At the r2SCAN meta-GGA level, orthorhombic VMgLiO<sub>4</sub> [#63] shows a high-frequency relative permittivity of 3.41, a lowest optical phonon frequency of 116 cm-1, a maximum phonon frequency ω<sub>max</sub> at Γ (with NAC) of 985 cm-1 and a polar coupling factor 1/ε(∞) − 1/ε(0) of 0.181.